{"compound": "Mn₂Ni₂N (manganese nickel nitride)", "space_group": "Cmmm", "method": "DFT-PBE", "net spin moment [μB/atom]": 1.24}
{"compound": "InGa₄AlAs₆ (indium gallium aluminum arsenide)", "space_group": "P3m1", "method": "DFT-r2SCAN", "volume per atom [Å^3/atom]": 23.7}
{"compound": "Pt7NiGe2Si6", "space_group": "Pm", "method": "DFT (LDA)", "formation energy per atom [eV/atom]": -0.65}
{"compound": "CrMnAs₂ (chromium manganese arsenide)", "space_group": "Pnnm", "method": "DFT-r2SCAN", "net spin moment [μB/atom]": 1.49}
{"compound": "FePtP", "space_group": "P-62m", "method": "SevenNet-l3i5 (machine-learned potential)", "volume per atom [Å^3/atom]": 14.0}
{"compound": "Nb₂WMo intermetallic", "space_group": "P2/m", "method": "DFT-r2SCAN", "density of states within about 0.2 eV of the Fermi energy [states/eV per atom]": 0.618, "⟨vF⟩ [10⁵ m/s]": 6.362}
{"compound": "In₂NP", "space_group": "R3m", "method": "DFT-PBEsol", "volume per atom [Å^3/atom]": 20.1}
{"compound": "Tl₂CsScF₆ (thallium cesium scandium fluoride)", "space_group": "I4/m", "method": "DFT-PBEsol", "electron effective mass [mₑ]": 0.53}
{"compound": "MgZnO₂ (magnesium zinc oxide)", "space_group": "R3̄m", "system": "R-3m order with 12% unlike pairs", "method": "DFT-PBE", "formation energy per atom [eV/atom]": -2.01}
{"compound": "ScSr₂SbO₆", "space_group": "I4/m", "method": "MACE-MPA-0 (machine-learned potential)", "lowest optical-branch frequency at the BZ center (negative for an imaginary mode) [cm⁻¹]": -59.87}
{"compound": "GeSiO4", "space_group": "C2", "system": "+2.4% biaxial strain in the (001) plane, other dimensions held", "method": "PBE0@PBE", "calculated smallest valence-to-conduction band gap at the same k-point [eV]": 7.016}
{"compound": "Ni2CuSn", "space_group": "Fm-3m", "method": "revPBE", "density of states within about 0.2 eV of the Fermi energy [states/eV per atom]": 0.539, "⟨vF⟩ [10⁵ m/s]": 6.203}